First-principles data

We ran HSE06 on the (10-11) Sc$_{2}$Se surface (P6$_{3}$/mmc, no. 194) (t$_{film}$ = 8.9 Å) (remark: doubtful: it includes the strain energy of another functional's geometry) and found that its surface energy is 0.9 J/m2.

When the (010) Sc$_{4}$AuSe$_{3}$ surface (P2/c, no. 13) (t$_{film}$ = 7.7 Å) is calculated with r2SCAN, the surface energy is 1.3 J/m2.

We ran MACE-MPA-0 (machine-learned potential) on the (010) surface of CoNi2Te2 (Ibam) (10.4 Å film) and found that its surface energy is 0.2 J/m2.

When the (010) La$_{6}$P$_{5}$S surface (C2/m, no. 12) (t$_{film}$ = 18.9 Å) is calculated with SOGGA (remark: doubtful: it includes the strain energy of another functional's geometry), the surface energy is 1.4 J/m2.

We ran PBEsol on the (010) Y$_{2}$S$_{3}$ surface (Pnma, no. 62) (t$_{film}$ = 7.7 Å) and found that its surface energy is 0.9 J/m2.

When the (10-11) La$_{2}$AuAl$_{6}$Ge$_{4}$ surface (R-3m, no. 166) (t$_{film}$ = 3.7 Å) is calculated with r2SCAN, the surface energy is 1.0 J/m2.

When the (110) TaFe$_{4}$Al$_{3}$ surface (P4/mmm, no. 123) (t$_{film}$ = 4.1 Å) is calculated with PET-OMat-S (machine-learned potential), the surface energy is 1.9 J/m2.

When the (100) Ba$_{2}$SrS$_{3}$ surface (Immm, no. 71) (t$_{film}$ = 11.0 Å) is calculated with HSE06, the surface energy is 0.8 J/m2.

When the (010) TiRu$_{3}$P$_{2}$ surface (Pmc2$_{1}$, no. 26) (t$_{film}$ = 20.4 Å) is calculated with HSE06 (remark: doubtful: it includes the strain energy of another functional's geometry), the surface energy is 2.5 J/m2.

We ran HSE06 on the (001) Ti$_{4}$W surface (P2$_{1}$/m, no. 11) (t$_{film}$ = 13.8 Å) (remark: doubtful: it includes the strain energy of another functional's geometry) and found that its surface energy is 2.2 J/m2.

We ran vdW-DF-C09 on the (11-20) PdNi$_{5}$ surface (P-6m2, no. 187) (t$_{film}$ = 7.6 Å) (remark: doubtful: it includes the strain energy of another functional's geometry) and found that its surface energy is 2.6 J/m2.

We ran BEEF-vdW on the (11-20) PtCoGe surface (P3m1, no. 156) (t$_{film}$ = 4.0 Å) (remark: doubtful: it includes the strain energy of another functional's geometry) and found that its surface energy is 1.1 J/m2.

When the (001) Pt$_{2}$Ni$_{5}$ surface (C2/m, no. 12) (t$_{film}$ = 11.3 Å) is calculated with HSE06 (remark: doubtful: it includes the strain energy of another functional's geometry), the surface energy is 1.8 J/m2.

When the (100) CrCu$_{8}$ surface (I4/mmm, no. 139) (t$_{film}$ = 7.6 Å) is calculated with HISS (remark: doubtful: it includes the strain energy of another functional's geometry), the surface energy is 1.6 J/m2.

When the (11-20) surface of Y2SSeH2 (P-3m1) (7.5 Å film) is calculated with HSE06, the surface energy is 1.0 J/m2.

We ran PBEsol on the (001) surface of AuAsTe (P21/c) (12.9 Å film) and found that its surface energy is 0.4 J/m2.

When the (10-11) TaNb$_{6}$Co$_{6}$ surface (R-3m, no. 166) (t$_{film}$ = 4.2 Å) is calculated with MS-PBEl (remark: doubtful: it includes the strain energy of another functional's geometry), the surface energy is 2.9 J/m2.

When the (110) RuB surface (I4$_{1}$md, no. 109) (t$_{film}$ = 9.0 Å) is calculated with r2SCAN, the surface energy is 2.8 J/m2.

We ran r2SCAN on the (001) Hf$_{2}$O surface (Pnnm, no. 58) (t$_{film}$ = 7.9 Å) and found that its surface energy is 2.0 J/m2.

When the (010) surface of SrPd2Al (Pmmn) (6.9 Å film) is calculated with HSE06 (remark: doubtful: it includes the strain energy of another functional's geometry), the surface energy is 1.0 J/m2.

We ran PBEsol on the (110) Ti$_{2}$Fe surface (I4/mmm, no. 139) (t$_{film}$ = 6.3 Å) and found that its surface energy is 2.2 J/m2.

We ran rSCAN on the (10-10) CsC$_{8}$ surface (P6/mmm, no. 191) (t$_{film}$ = 17.2 Å) (remark: doubtful: it includes the strain energy of another functional's geometry) and found that its surface energy is 2.5 J/m2.

When the (101) Ca$_{3}$Al$_{2}$O$_{6}$ surface (I4/mmm, no. 139) (t$_{film}$ = 10.8 Å) is calculated with rigid-ion Morse (force field), the surface energy is 1.1 J/m2.

When the (100) YbCeSe$_{3}$ surface (Cmcm, no. 63) (t$_{film}$ = 6.0 Å) is calculated with PET-OMat-S (machine-learned potential), the surface energy is 0.8 J/m2.